Within PBEsol on r2SCAN geometries, the mean line of the regular O atoms 3 to 5.5 Å from the metal in the amorphous SiO2 in a stack of a-SiO₂ with Pt(111) top and bottom electrodes (remark: one small model of the interface; the stack has a lower, rebuilt form) is found to have a standard deviation over atoms of the initial-state O 1s shift of 0.15 eV.
Within DFT-PBEsol, anatase TiO2 with 1 Si for Ti in 8 formula units ((001) film at 0% biaxial strain, space group P-42m, the ideal anatase cell's axes a ≤ b) (remark: the same calculation in PBEsol on the r2SCAN+rVV10 structure missed its lab check) is found to have an optical permittivity along a of 6.40, an optical permittivity along b of 6.40 and an optical permittivity along c of 6.03.
Within B3LYP-D4/C-PCM, aqueous acid attack by H₃O⁺ on cluster-modeled SiCN (Si(NH₂)₃-N(CH₃)SiH₃) with hydrolytic Si-N bond rupture (plus 3 explicit H2O, etchant conc. 1 M, proceeding associatively) (remark: this method missed its lab check; probably overstates the barrier, as another protonated group would leave first; ωB97M-V's Si-N barriers are far below those from measured etch rates) is found to have a Gibbs energy rise at 25 °C (between the two points that set ωB97M-V's barrier) of 76.6 kJ/mol.
the second transition state in the aqueous cleavage of the Si-N bond of Si(NHSiH3)3-NH2 (a cluster model of silicon nitride) by H2O2 (keeping its O-O bond) (3 further explicit waters, etchant at 1 mol/L, associative path; at this point: Si-N breaks) was studied in ωB97M-V/SMD//B3LYP-D4, where its Si-N Wiberg bond order (bond to the leaving group) equals 0.16, its intrinsic atomic orbital charge on the central Si equals 1.75 e and its intrinsic atomic orbital charge on the leaving N equals -0.82 e.
Within BEEF-vdW on rescaled rev-vdW-DF2 geometries, a δ-Ni₂Si(100) slab with one atom of its terminating Ni plane replaced by O (axis convention b < a < c, O relaxes away from the substitutional site) (remark: the same calculation in rev-vdW-DF2 missed its lab check on pure metals) is found to have a segregation energy (from the like site 4.4 Å deep, negative if this site is favored) of -2.21 eV.
Within PBEsol ΔSCF on r2SCAN+rVV10 geometries, a surface Al atom (bonded to 6 Al, and to N of the adsorbate; 0.6 Å above the adsorbate-free surface's top heavy atom) beside the adsorbed product of the step Hf(NMe2)4 → Hf(NMe2)3* + NMe2* on pristine Al(111) (θ = 0.91 nm⁻²) (remark: its lab check passed, but had no case like this; the product may have lower forms) is found to have a core-level Al 2p3/2 binding energy (from the Fermi level, calibrated to one measured line) of 72.80 eV and a core-level Al 2p3/2 binding-energy shift (relative to the substrate's own line) of 0.15 eV.
The reaction SiH2Cl2(g) → SiH2Cl* + Cl* (dissociative adsorption) at the two atoms of one dimer (bare Si and bare Si) on otherwise H-covered Si0.5Ge0.5(001)-2×1, strained to the lattice of Si (−2.0%) (2.36 nm² cell) was studied in r2SCAN+rVV10 (remark: not checked against measurements; one random arrangement of the alloy), where its adsorption energy before reaction (negative if bound) equals -0.39 eV and its reaction energy (from the separated reactants to the product) equals -2.38 eV.
a free pair of neutral oxygen and tin atoms (lowest-energy electronic solution found, vs. two non-interacting atoms) was studied in scalar-relativistic CCSD(T) (remark: not checked against measurements), where its interaction energy (1.1 Å apart) equals 38.08 eV, its interaction energy (1.2 Å apart) equals 20.34 eV, its interaction energy (1.3 Å apart) equals 9.065 eV, its interaction energy (1.4 Å apart) equals 2.151 eV, its interaction energy (1.5 Å apart) equals -1.919 eV and its interaction energy (1.6 Å apart) equals -4.167 eV.
Within LAK on r2SCAN geometries, an O atom (bonded to 2 Ga and 1 Zn at 1.84 to 2.00 Å) (the lower in coupling of 2 such) in amorphous 1:1:2 indium-gallium-zinc oxide (pristine structure from quench run 5) (remark: such values missed their lab check; a learned potential made the glass) is found to have a quadrupole coupling C_Q of ¹⁷O of 4.93 MHz.
Within transition-state theory on r2SCAN+rVV10, the reaction MoCp2H2 → MoH2(C5H5)* + C5H5* (MoCp2H2 = bis(cyclopentadienyl)dihydridomolybdenum) on clean TiN(100) surface (1.16 nm² supercell, gas pressure 10 Pa) (remark: this method missed its lab check on sticking probabilities; a higher saddle may lie on the way; crowded by its periodic images; the adsorbed molecule has a nearly broken bond; the product can fall back, so it assumes a further step that takes 1 s) is found to have a log10 of the net rate per site in s⁻¹, ignoring competing reactions (150 °C) of 2.0, a log10 of the net rate per site in s⁻¹, ignoring competing reactions (250 °C) of 1.8, a log10 of the net rate per site in s⁻¹, ignoring competing reactions (350 °C) of 1.6 and a log10 of the net rate per site in s⁻¹, ignoring competing reactions (450 °C) of 1.4.
Within r2SCAN-D4/SMD//B3LYP-D4, the silicon nitride wet-etch step in which H2O cleaves the Si-N bond of the model cluster Si(OH)₃-NH₂ in aqueous solution (neat H₂O, associative path, 6 added explicit H₂O) (remark: this method missed its lab check; in ωB97M-V/SMD it lies below a neighboring minimum, so is no barrier from that side) is found to have a Gibbs energy of the second transition state relative to the separated reactants (H transfer, 25 °C) of 22.1 kJ/mol and a Gibbs energy of the third transition state relative to the separated reactants (2 H transfers, 25 °C) of 19.6 kJ/mol.
Within r2SCAN on r2SCAN+rVV10 geometries, a surface Rh atom (bonded to 9 Rh, and to N and Ta of the adsorbate; 0.3 Å above the adsorbate-free surface's top heavy atom) beside intact adsorbed Ta(NMe2)5 on bare Rh(111) (coverage 1.01 per nm²) (remark: at best metastable, as a reacted form is lower) is found to have a Bader charge of Rh (ground state) of -0.02 e and a Bader charge of Rh (with the core hole, counting its charge) of -0.11 e.
the Σ7 (21-30)[0001] symmetric tilt grain boundary in hcp Re was studied in DFT-PBEsol (remark: the same calculation in r2SCAN missed its lab check), where its grain boundary energy equals 1.695 J/m².
gaseous MoO2(NH2NH)F was studied in ωB97X-D3(BJ), where its dipole moment equals 5.92 D.
Within r2SCAN+rVV10, H₂O on GaN(0001) terminated by a 3:1 mix of NH₂ and NH₃ on the top Ga atoms (0.95 intact molecules per nm²) (remark: the slab has an unscreened polarization field) is found to have a net Bader charge on the adsorbate of -0.05 e and a vacuum level shift on adsorption of 0.06 eV.
Within transition-state theory on optB88-vdW//r2SCAN+rVV10, the reaction Si-H* + SiH3(NSi2H6) → Si-NSi2H6* + SiH4 on Si(100)-(2×1), with one H on each dimer atom (1.18 nm² cell, gas at 10 Pa) (remark: r2SCAN+rVV10 missed its lab check on sticking probabilities; the saddle covers only part of the step; with estimated vibrations) is found to have a log10 of the net rate per site in s⁻¹, ignoring competing reactions (150 °C) of -16.0, a log10 of the net rate per site in s⁻¹, ignoring competing reactions (250 °C) of -13.3, a log10 of the net rate per site in s⁻¹, ignoring competing reactions (350 °C) of -11.5 and a log10 of the net rate per site in s⁻¹, ignoring competing reactions (450 °C) of -10.1.
Ti replacing B in zincblende BP (space group F4̄3m) (charge state +1, off-center Ti, free-carrier scattering neglected) was studied in PBEsol (partly with r2SCAN force constants) + T-matrix and Boltzmann transport (remark: the same calculation in r2SCAN missed its lab check on dopants that give free carriers; from a small supercell, whose images affect the defect strongly), where its threshold defect concentration (lowering the lattice thermal conductivity at 300 K by 10%) equals 1.3e+18 cm⁻³ and its threshold defect concentration (lowering the lattice thermal conductivity at 300 K by 50%) equals 2.6e+19 cm⁻³.
Within rev-vdW-DF2 on r2SCAN+rVV10 geometries, the reaction Si-O + HF → Si-F + H-O of one molecule with one Si-O bond in amorphous Al2SiO5 (at one 1.63 Å bond picked as typical, with the attacked Si bonded to 4 O, and the leaving O to 2 Si at an angle of 170° to the bond) (remark: not checked against measurements; a learned potential made the glass; other bonds change too; the search is unsure in glasses with a metal) is found to have an energy of the molecule beside the bond before it reacts (relative to the free gas and the empty glass) of -0.41 eV.
Within B2GP-PLYP-D3(BJ)//ωB97X-D3(BJ), the gas-phase dissociative electron attachment e⁻ + Sn(vinyl)3 → Sn(vinyl)2 + C2H3⁻ (remark: not checked against measurements) is found to have a thermochemical threshold energy at 0 K of 1.20 eV.
Within DFT-HSE06, an O vacancy near the interface of amorphous Al2O3 on amorphous In3GaZn2O8 (4.2 Å into the amorphous Al2O3 from interface 2, at a site bonded to 3 Al) (remark: one site in one model; not converged with the cell's size; an unsure charge correction; a lower structure may be missing; this method missed its lab check) is found to have an effective correlation energy U (charge +1) of -1.14 eV.
Within LAK on r2SCAN geometries, an O atom (bonded to 1 In and 2 Ga; 3.94 Å from the defect) at interstitial H (charge -1; as H on metal; nearest metals In at 1.7 Å, Ga at 1.9 Å, Zn at 2.9 Å, Ga at 3.0 Å and Ga at 3.2 Å) in amorphous 3:1:2 indium-gallium-zinc oxide (remark: such values missed their lab check; a learned potential made the glass; usually not the lowest form at this charge) is found to have a quadrupole coupling C_Q of ¹⁷O of 4.45 MHz.
Within rev-vdW-DF2, decomposition of adsorbed CH₃C(CH)NCCHN to adsorbed CH₃C(CH)NC and adsorbed HCN on Co/Si-terminated CoSi(100) (remark: not checked against measurements) is found to have a reaction energy (each species adsorbed separately) of 0.26 eV.
Within ωB97M-V//ωB97X-D3(BJ), gaseous AlH(NHtBu) (name: (tert-butylamido)hydridoaluminium) is found to have a Al 3p share of the orbital emptied by vertical ionization of 42 %, a Al 3s share of the orbital emptied by vertical ionization of 32 %, a H 1s share of the orbital emptied by vertical ionization of 14 %, a share of the orbital emptied by vertical ionization that lies outside the free atoms' occupied shells of 7 % and a root-mean-square radius of the orbital emptied by vertical ionization of 1.7 Å.
the second transition state in the aqueous cleavage of the Si-N bond of Si(NH2)F2-NHSiH3 (a cluster model of silicon nitride) by water (3 further explicit waters, in pure water, associative path; at this point: H transfer) was studied in B3LYP-D4/C-PCM, where its Si-N distance (bond to the leaving group) equals 1.730 Å and its magnitude of the imaginary frequency equals 164 cm-1.